Computed values

CoNiGe2 (No. 26)
functional: LDA
formation energy: -0.4 eV/atom

LaAgO2 (No. 166)
functional: PBE+D3
formation energy: -2.2 eV/atom